Simulation summary

CH3C(C)CHC(C)CH3 adsorbed on Ru(0001) was studied in r²SCAN+rVV10//rev-vdW-DF2 (remark: the same calculation in rev-vdW-DF2 missed its lab check), where its formation energy (against CH4(g) and H2(g)) equals 5.23 eV.
Within RPBE//rev-vdW-DF2, Mo(EtCp) adsorbed on Mo(110) (remark: the same calculation in rev-vdW-DF2 missed its lab check) is found to have a formation energy (against Mo(s), CH4(g) and H2(g)) of 8.23 eV.
the F_O defect in melt-quenched amorphous InGaZnO4 (quench rate: 270 K/ps) (at an O site originally bonded to Ga at 1.82 Å, In at 2.13 Å, In at 2.18 Å, Fermi level at the conduction band minimum, against ½F2 and ½O2) was studied in HSE06 (remark: a learned potential made the glass; not checked against measurements; one site in one model), where its formation energy (charge +1) equals -1.20 eV and its formation energy (charge -1) equals -0.14 eV.